Computed values

rhombohedral barium titanate, chromium interstitial ($\mathrm{Cr_{i}}$) by HSE06 (remark: a lower state may be missing; a further charge may be stable; this method missed its lab check) → lowest stable charge 0.00 e
ScAl7N8 (space group Cm), Au on Al's site, an ordered alloy, on the 2a site with 4 N neighbours at a mean 1.91 Å by DD-RSH-CAM (remark: a further charge may be stable) → lowest stable charge -2 e
monoclinic Al$_{7}$BN$_{8}$ (space group Cm, monoclinic), gold interstitial ($\mathrm{Au_{i}}$), chemically ordered alloy by HSE06 (remark: a lower state may be missing; the carriers may be the host's own; a charge may not be stable; this method missed its lab check) → lowest stable charge -3 e
tetragonal ordered In$_{0.5}$Al$_{0.5}$P (space group P$\bar{4}$m2, tetragonal), chromium replacing indium (CrIn) by r²SCAN with HSE06 band edges (remark: a charge may not be stable; this method missed its lab check) → lowest stable charge -2 e
YAG (YAG) (space group Ia$\bar{3}$d, cubic), potassium replacing aluminum (KAl), lattice site of multiplicity 16 and Wyckoff letter a, bonded to 6 O, bond lengths averaging 1.92 Å by DD-RSH-CAM (remark: a lower state may be missing; a further charge may be stable) → lowest stable charge -2 e
C-type dysprosium oxide, selenium replacing oxygen (SeO) by HSE06 (remark: a further charge may be stable) → lowest stable charge -1 e
zinc-blende InSb (space group F-43m), Nb on In's site by r²SCAN+rVV10 with HSE06 band edges (remark: a charge may not be stable; this method missed its lab check) → lowest stable charge 0.00 e
2H-molybdenum diselenide, erbium replacing molybdenum (ErMo) by HSE06 (remark: a charge may not be stable; not checked against measurements) → lowest stable charge -3 e
tetragonal ordered Ga$_{0.5}$Al$_{0.5}$Sb (space group P$\bar{4}$m2, tetragonal), phosphorus replacing gallium (PGa), chemically ordered alloy by DD-RSH-CAM → lowest stable charge 0.00 e
α-Si3N4 (space group P31c), Sn on Si's site, on the 6c site with 4 N neighbours at a mean 1.74 Å by HSE06 (remark: a charge may not be stable; a further charge may be stable; the carriers may be the host's own) → lowest stable charge -4 e
cubic ordered Ga$_{0.875}$Al$_{0.125}$As (space group F$\bar{4}$3m, cubic), platinum replacing gallium (PtGa), ordered compound, not a random alloy, Wyckoff site 4a, 4 × As at d$_{avg}$ = 2.46 Å by r²SCAN with HSE06 band edges (remark: a charge may not be stable; a further charge may be stable) → lowest stable charge -2 e
Al2SbAs (space group P-4m2), interstitial F, an ordered alloy by r²SCAN+rVV10 with HSE06 band edges (remark: a lower state may be missing) → lowest stable charge -1 e
cubic ordered In$_{0.25}$Al$_{0.75}$As (space group P$\bar{4}$3m, cubic), chromium replacing aluminum (CrAl), chemically ordered alloy by r²SCAN with HSE06 band edges (remark: a charge may not be stable; this method missed its lab check) → lowest stable charge -2 e
magnesium aluminate spinel, gold interstitial ($\mathrm{Au_{i}}$) by r²SCAN with HSE06 band edges (remark: a lower state may be missing) → lowest stable charge -1 e